First-principles data

1. amorphous HfAl2O5, reaction Al-O + NH3 → Al-NH2 + H-O of one molecule with one Al-O bond, at one 1.85 Å bond picked as typical, with the attacked Al bonded to 5 O, and the leaving O to 3 Al at angles of 100° and 131° to the bond, with the molecule beside it, before it reacts: r2SCAN+rVV10 (remark: a learned potential made the glass; other bonds change too) distance between the attacked Al and the leaving O 1.87 Å, Al–N_mol distance at the attacked Al 3.26 Å, N–H distance (N from the molecule, H the transferred atom) 1.03 Å, interatomic distance between the departing O and the migrating H 2.32 Å